{"compound": "zinc-blende AlAs", "space_group": "F-43m", "method": "r2SCAN+D4", "long-wavelength transverse optical (TO) phonon frequency [cm⁻¹]": 362, "measured": "zone-centre TO phonon = 362 cm⁻¹ (300 K)"}
{"compound": "delafossite CuInO2", "space_group": "R-3m", "method": "PBE+D3", "remark": "the highest polar mode's", "long-wavelength transverse optical (TO) phonon frequency [cm⁻¹]": 600}
{"compound": "monoclinic magnesium wolframate", "method": "revPBE", "remark": "the highest polar mode's", "long-wavelength transverse optical (TO) phonon frequency [cm⁻¹]": 828}
{"compound": "zinc-blende BP", "space_group": "F-43m", "method": "r2SCAN+rVV10", "long-wavelength transverse optical (TO) phonon frequency [cm⁻¹]": 822, "measured": "zone-centre TO phonon = 800 cm⁻¹ (zincblende, Raman)"}
{"compound": "rock salt sodium fluoride", "method": "HSEsol", "long-wavelength transverse optical (TO) phonon frequency [cm⁻¹]": 251, "measured": "zone-centre TO phonon = 239 cm⁻¹ (table mostly at 300 K)"}
{"compound": "rock salt manganous oxide", "space_group": "No. 225", "method": "PBE+D3", "remark": "D3 may have made this false", "long-wavelength transverse optical (TO) phonon frequency [cm⁻¹]": 151, "measured": "zone-centre TO phonon = 262 cm⁻¹ (main resonance of two-oscillator fit, IR reflectivity oscillator fit)"}
{"compound": "rhombohedral cadmium dichloride (CdCl2)", "space_group": "No. 166", "method": "PBEsol", "remark": "the highest polar mode's", "long-wavelength transverse optical (TO) phonon frequency [cm⁻¹]": 209}
{"compound": "cubic indium(II) telluride (InTe)", "space_group": "No. 225", "method": "PBEsol", "long-wavelength transverse optical (TO) phonon frequency [cm⁻¹]": 89.7}